First-principles data

At the r²SCAN level, Ba3RuN3 (space group P63/m) shows a cell volume per atom of 23.1 Å3/atom.
According to r2SCAN-L, CrRu (space group Pm-3m) has a cell volume per atom of 13.3 Å3/atom.
According to PET-OMat-S (machine-learned potential), Ba₂Zn₃GaSn₄ intermetallic (space group P4̄m2) has a cell volume per atom of 26.8 Å3/atom.
According to PBEsol, SrCu₃Ge₂ (strontium copper germanide) (space group C2/m) has a cell volume per atom of 17.2 Å3/atom.
According to MACE-MPA-0 (machine-learned potential), ordered Cd₀.₅Zn₀.₅S (space group I4̄2d) has a cell volume per atom of 23.0 Å3/atom.
At the r²SCAN level, ordered Ga₀.₈Al₀.₂P₀.₈Sb₀.₂ (space group Cm) shows a cell volume per atom of 21.9 Å3/atom.
According to PET-MAD-S 1.6 (machine-learned potential), Hf₄SiC₂ (space group Cmcm) has a cell volume per atom of 15.2 Å3/atom.
At the PBEsol level, IrPtPd₂Ge₄ (iridium platinum palladium germanide) (space group Pm) shows a cell volume per atom of 15.7 Å3/atom.
At the EAM (force field) level, Pt2AgCuAl4 (space group Pmm2) shows a cell volume per atom of 15.2 Å3/atom.
At the PBEsol level, Ta2AlC MAX phase (space group P63/mmc) shows a cell volume per atom of 14.1 Å3/atom.
According to SG4, Pd₅Ag intermetallic (space group C2/m) has a cell volume per atom of 14.8 Å3/atom.
At the r²SCAN level, V₄AlSe₈ (vanadium aluminum selenide) (space group F4̄3m) shows a cell volume per atom of 20.4 Å3/atom.
At the PBEsol level, GaAl₂N₂P (space group P3m1) shows a cell volume per atom of 13.6 Å3/atom.
At the SevenNet-0 (machine-learned potential) level, Ba₅SrO₆ (barium strontium oxide) (space group C2/m) shows a cell volume per atom of 21.3 Å3/atom.
At the r2SCAN+D3(BJ) level, YSc₂Pd₃ intermetallic (space group P4/mmm) shows a cell volume per atom of 18.7 Å3/atom.
According to PBEsol, Mg3Au2Zn (space group P4/mmm) has a cell volume per atom of 17.3 Å3/atom.